| Crystal | System | Method | Remark | Result |
|---|---|---|---|---|
| In-Ga-O in the amorphous phase (In:Ga at. ratio 1:1) | In atom (bonded to 6 O at 2.09 to 2.43 Å), defect-free, quenched sample 4 | HSE06 on r2SCAN geometries | such values missed their lab check, which had only other elements; a learned potential made the glass | QCC C_Q for In-115 -170 MHz |
| amorphous In<sub>2</sub>O<sub>3</sub> (a-In<sub>2</sub>O<sub>3</sub>) | In atom (neighbours O at 2.11, 2.13, 2.16 and 2.22 Å; H at 1.83 Å; nearest metal In at 3.19 Å; 1.83 Å from the defect) at interstitial H (charge -1; as H on metal; nearest metals In at 1.8 Å, In at 2.2 Å, In at 2.8 Å, In at 3.4 Å and In at 3.5 Å) | HSE06 on r2SCAN geometries | such values missed their lab check, which had only other elements; a learned potential made the glass; usually not the lowest form at this charge | QCC C_Q for In-115 -131 MHz; EFG tensor asymmetry 0.51 |
| In-Zn-O in the amorphous phase (In:Zn at. ratio 1:5) | In atom (bonded to 5 O; 3.93 Å from the defect) at an O vacancy holding one H (charge -1; as H on metal; the missing O was bonded to 1 In and 3 Zn; nearest metals Zn at 1.8 Å, Zn at 2.2 Å, In at 2.3 Å, Zn at 2.5 Å and Zn at 3.1 Å) | LAK on r2SCAN geometries | such values missed their lab check, which had only other elements; a learned potential made the glass; it may ionize in a larger cell; metals trap two of the electrons, and in HSE06 such forms are almost never as stable as charge +1 | QCC C_Q for In-115 223 MHz |
| amorphous indium gallium zinc oxide with an atomic ratio of In:Ga:Zn = 4:1:1 | In atom (bonded to 6 O at 2.06 to 2.43 Å) (the lower in coupling of 2 such), defect-free, quenched sample 3 | r2SCAN meta-GGA | such values missed their lab check, which had only other elements; a learned potential made the glass | QCC C_Q for In-115 -255 MHz; EFG tensor asymmetry 0.21 |
| amorphous indium gallium zinc oxide with an atomic ratio of In:Ga:Zn = 3:1:2 | In atom (bonded to 5 O; 2.70 Å from the defect) at interstitial H (charge +1; as a hydroxyl; nearest metals Zn at 2.4 Å, In at 2.7 Å, In at 2.7 Å, In at 2.7 Å and Ga at 3.4 Å) | HSE06 on r2SCAN geometries | such values missed their lab check, which had only other elements; a learned potential made the glass | QCC C_Q for In-115 162 MHz |
| amorphous indium gallium zinc oxide with an atomic ratio of In:Ga:Zn = 5:1:6 | In atom (bonded to 5 O and 1 H; to 5 O without the defect; 2.04 Å from the defect) at interstitial H (charge -1; as H on metal; nearest metals Zn at 1.6 Å, In at 2.0 Å, Zn at 3.0 Å, Ga at 3.1 Å and Zn at 3.2 Å) | HSE06 on r2SCAN geometries | such values missed their lab check, which had only other elements; a learned potential made the glass; usually not the lowest form at this charge | QCC C_Q for In-115 -93 MHz |
| amorphous indium gallium zinc oxide with an atomic ratio of In:Ga:Zn = 2:1:1 | In atom (bonded to 5 O; 3.68 Å from the defect) at interstitial H (charge -1; as H on metal; nearest metals Ga at 1.9 Å, In at 2.0 Å, Zn at 2.5 Å, In at 3.0 Å and In at 3.1 Å) | r2SCAN meta-GGA | such values missed their lab check, which had only other elements; a learned potential made the glass; usually not the lowest form at this charge | QCC C_Q for In-115 -111 MHz; EFG tensor asymmetry 0.49 |
| amorphous indium gallium zinc oxide with an atomic ratio of In:Ga:Zn = 10:1:1 | In atom (with a share of the trapped electrons; neighbours O at 2.08, 2.13, 2.20 and 2.24 Å; nearest metal Zn at 2.85 Å; 2.09 Å from the defect) at an O vacancy (charge 0; the missing O was bonded to 3 In; nearest metals In at 2.0 Å, In at 2.1 Å, In at 2.3 Å, In at 2.9 Å and Zn at 3.2 Å) | r2SCAN meta-GGA | such values missed their lab check, which had only other elements; a learned potential made the glass; it may ionize in a larger cell | QCC C_Q for In-115 -98 MHz; EFG tensor asymmetry 0.47 |
| melt-quenched amorphous InGaZnO<sub>4</sub> (quench rate 3 K/ps) | In atom (bonded to 6 O; 2.83 Å from the defect) at an O vacancy holding two H (charge +2; as one H on metal and a hydroxyl; the missing O was bonded to 1 In, 1 Ga and 2 Zn; nearest metals Ga at 1.9 Å, Zn at 2.1 Å, Zn at 2.5 Å, In at 2.6 Å and Ga at 3.5 Å) | r2SCAN meta-GGA | such values missed their lab check, which had only other elements; a learned potential made the glass; includes a lasting rearrangement of the glass | QCC C_Q for In-115 98 MHz; EFG tensor asymmetry 0.64 |
| amorphous indium gallium zinc oxide with an atomic ratio of In:Ga:Zn = 1:2:1 | In atom (bonded to 6 O; 3.89 Å from the defect) at interstitial H (charge -1; as H on metal; nearest metals Zn at 1.6 Å, Ga at 1.8 Å, In at 3.1 Å, Ga at 3.2 Å and Ga at 3.2 Å) | LAK on r2SCAN geometries | such values missed their lab check, which had only other elements; a learned potential made the glass; usually not the lowest form at this charge; the sign means little, as η is near 1 | QCC C_Q for In-115 175 MHz |
| amorphous indium gallium zinc oxide with an atomic ratio of In:Ga:Zn = 1:1:2 | In atom (bonded to 6 O at 2.06 to 2.47 Å), defect-free, quenched sample 3 | r2SCAN meta-GGA | such values missed their lab check, which had only other elements; a learned potential made the glass; the sign means little, as η is near 1 | QCC C_Q for In-115 214 MHz; EFG tensor asymmetry 0.91 |
| amorphous indium gallium zinc oxide with an atomic ratio of In:Ga:Zn = 3:2:1 | In atom (bonded to 5 O; 2.84 Å from the defect) at an O vacancy (charge +2; the missing O was bonded to 2 In, 1 Ga and 1 Zn; nearest metals Zn at 2.5 Å, In at 2.8 Å, Ga at 2.8 Å, In at 3.3 Å and In at 3.5 Å) | LAK on r2SCAN geometries | such values missed their lab check, which had only other elements; a learned potential made the glass; includes a lasting rearrangement of the glass | QCC C_Q for In-115 -391 MHz |
| amorphous In-Ga-Zn oxide (In:Ga:Zn = 2:1:3) | In atom (with a share of the trapped electrons; neighbours O at 2.15, 2.31, 2.35 and 2.40 Å; nearest metal Zn at 2.76 Å; 4.5 Å from the defect) at interstitial H (charge -1; as a hydroxyl; nearest metals Zn at 2.4 Å, Zn at 2.6 Å, In at 2.7 Å, In at 2.7 Å and Zn at 2.8 Å) | r2SCAN meta-GGA | such values missed their lab check, which had only other elements; a learned potential made the glass; it may ionize in a larger cell; metals trap two of the electrons, and in HSE06 such forms are almost never as stable as charge +1; includes a lasting rearrangement of the glass | QCC C_Q for In-115 -340 MHz; EFG tensor asymmetry 0.25 |
| amorphous indium gallium zinc oxide with an atomic ratio of In:Ga:Zn = 5:1:3 | In atom (bonded to 6 O at 2.06 to 2.29 Å), defect-free, quenched sample 4 | r2SCAN with semicore states | such values missed their lab check, which had only other elements; a learned potential made the glass; the sign means little, as η is near 1 | QCC C_Q for In-115 -182 MHz |
| In-Ga-O in the amorphous phase (In:Ga at. ratio 1:2) | In atom (bonded to 5 O; 3.86 Å from the defect) at an O vacancy holding two H (charge +2; as one H on metal and a hydroxyl; the missing O was bonded to 4 Ga; nearest metals Ga at 1.8 Å, Ga at 2.0 Å, Ga at 2.2 Å, Ga at 2.2 Å and Ga at 3.3 Å) | LAK on r2SCAN geometries | such values missed their lab check, which had only other elements; a learned potential made the glass | QCC C_Q for In-115 -231 MHz |
| In-Zn-O in the amorphous phase (In:Zn at. ratio 5:1) | In atom (bonded to 4 O; to 5 O without the defect; 2.52 Å from the defect) at an O vacancy (charge 0; the missing O was bonded to 3 In; nearest metals In at 1.9 Å, In at 2.5 Å, In at 2.5 Å, In at 3.1 Å and In at 3.3 Å) | LAK on r2SCAN geometries | such values missed their lab check, which had only other elements; a learned potential made the glass; it may ionize in a larger cell | QCC C_Q for In-115 608 MHz |
| amorphous indium gallium zinc oxide with an atomic ratio of In:Ga:Zn = 4:2:3 | In atom (bonded to 5 O; to 6 O without the defect; 2.56 Å from the defect) at an O vacancy holding two H (charge 0; as two H on metals; the missing O was bonded to 4 In; nearest metals In at 2.1 Å, In at 2.2 Å, In at 2.6 Å, In at 2.6 Å and In at 3.3 Å) | HSE06 on r2SCAN geometries | such values missed their lab check, which had only other elements; a learned potential made the glass; the sign means little, as η is near 1 | QCC C_Q for In-115 -300 MHz |
| In-Zn-O in the amorphous phase (In:Zn at. ratio 1:2) | In atom (bonded to 5 O; 3.71 Å from the defect) at an O vacancy holding one H (charge +1; as H on metal; the missing O was bonded to 2 In and 2 Zn; nearest metals Zn at 2.0 Å, Zn at 2.1 Å, In at 2.1 Å, In at 2.4 Å and Zn at 3.4 Å) | HSE06 on r2SCAN geometries | such values missed their lab check, which had only other elements; a learned potential made the glass | QCC C_Q for In-115 106 MHz |
| In-Ga-O in the amorphous phase (In:Ga at. ratio 2:1) | In atom (bonded to 5 O; 2.77 Å from the defect) at an O vacancy holding two H (charge 0; as two H on metals; the missing O was bonded to 4 In; nearest metals In at 2.1 Å, In at 2.2 Å, In at 2.6 Å, In at 2.6 Å and In at 3.5 Å) | LAK on r2SCAN geometries | such values missed their lab check, which had only other elements; a learned potential made the glass | QCC C_Q for In-115 197 MHz |
| amorphous indium gallium zinc oxide with an atomic ratio of In:Ga:Zn = 2:1:2 | In atom (bonded to 5 O; 3.54 Å from the defect) at an O vacancy (charge 0; the missing O was bonded to 2 In, 1 Ga and 1 Zn; nearest metals Zn at 1.5 Å, In at 1.9 Å, Ga at 2.5 Å, In at 2.6 Å and Zn at 3.1 Å) | HSE06 on r2SCAN geometries | such values missed their lab check, which had only other elements; a learned potential made the glass | QCC C_Q for In-115 272 MHz |
| In-Zn-O in the amorphous phase (In:Zn at. ratio 1:1) | In atom (bonded to 5 O; to 6 O without the defect; 2.49 Å from the defect) at an O vacancy (charge +2; the missing O was bonded to 1 In and 3 Zn; nearest metals Zn at 2.3 Å, Zn at 2.3 Å, Zn at 2.5 Å, In at 2.5 Å and Zn at 3.0 Å) | HSE06 on r2SCAN geometries | such values missed their lab check, which had only other elements; a learned potential made the glass | QCC C_Q for In-115 -174 MHz |
| amorphous indium gallium zinc oxide with an atomic ratio of In:Ga:Zn = 3:1:1 | In atom (bonded to 4 O; to 5 O without the defect; 3.46 Å from the defect) at interstitial H (charge -1; as a hydroxyl; nearest metals In at 2.7 Å, In at 2.7 Å, In at 3.0 Å, In at 3.3 Å and In at 3.5 Å) | LAK on r2SCAN geometries | such values missed their lab check, which had only other elements; a learned potential made the glass; it may ionize in a larger cell; metals trap two of the electrons, and in HSE06 such forms are almost never as stable as charge +1 | QCC C_Q for In-115 -221 MHz |